{"formula": "Li3Lu3Zn2Ag", "sg": "P-62m", "xc": "SevenNet-l3i5 (machine-learned potential)", "atomic volume [Å3/atom]": 20}